DFT results

Q: What does MACE-MPA-0 (machine-learned potential) give for BaAg2TiSSe3 in #8?
A: The formation energy is -0.97 eV/atom.

Q: What does HSE06 give for Sr2HfNbSe6 in #123 (remark: doubtful: it includes the strain energy of another functional's geometry)?
A: The formation energy is -1.38 eV/atom.

Task: estimate the PET-MAD-S 1.6 (machine-learned potential) result for Ga2AlN2P in #156.
Answer: formation energy -0.60 eV/atom

Task: estimate the r²SCAN result for Ba2SrAu in #59.
Answer: formation energy -0.39 eV/atom

Task: estimate the LDA result for BaPbIrGe2 in I4mm.
Answer: formation energy -0.48 eV/atom

Task: estimate the PBEsol result for TlSbP2S6 in #4.
Answer: formation energy -0.33 eV/atom

Q: What does PBEsol give for C6H14N4O4Te2 in #2 (remark: doubtful: it includes the strain energy of another functional's geometry)?
A: The formation energy is -0.36 eV/atom.

Q: What does LDA give for Al5Te6 in #12?
A: The formation energy is -0.35 eV/atom.